Simulation summary

1. Cs3BS3 in P21/c: r²SCAN+rVV10 shifted to the HSE06 gap refractive index at 589 nm (at 41° from c) 1.94, refractive index at 589 nm (along b) 1.95, refractive index at 589 nm (at 31° from a) 2.02
2. HgI3 in C2: r²SCAN+rVV10 shifted to the HSE06 gap refractive index at 589 nm (at 6° from c) 2.36, refractive index at 589 nm (along b) 2.52, refractive index at 589 nm (nearly perpendicular to the bc plane) 3.68
3. ordered TiI1.5Br1.5 in Pm, #6: r²SCAN+U+rVV10 shifted to the HSE06 gap refractive index at 589 nm (at 17° from a) 2.24, refractive index at 589 nm (at 46° from c) 2.40, refractive index at 589 nm (along b) 2.55
4. La2O2(O2) in C2/m, #12: r²SCAN shifted to the HSE06 gap refractive index at 589 nm (at 40° from c) 1.95, refractive index at 589 nm (at 44° from a) 2.01, refractive index at 589 nm (along b) 2.05
5. BaPdNp2S4 in Cmcm, #63: r²SCAN shifted to the HSE06 gap refractive index at 589 nm (along a) 3.14, refractive index at 589 nm (along b) 3.00, refractive index at 589 nm (along c) 3.10
6. BaAu2SnSe3S in P1, #1: r²SCAN+rVV10 shifted to the HSE06 gap refractive index at 589 nm (at 52° from b) 2.85, refractive index at 589 nm (at 38° from c) 3.16, refractive index at 589 nm (nearly perpendicular to the bc plane) 3.25
7. ordered NBr0.5Cl0.5 in C2/c, #15: r²SCAN+rVV10 shifted to the HSE06 gap refractive index at 589 nm (at 28° from a) 1.48, refractive index at 589 nm (along b) 1.90, refractive index at 589 nm (at 33° from c) 2.32
8. Sr5La5CuNi4O20 in P1, #1: r²SCAN+U shifted to the HSE06 gap refractive index at 589 nm (at 42° from b) 1.03, refractive index at 589 nm (at 42° from c) 0.98, refractive index at 589 nm (perpendicular to the bc plane) 2.78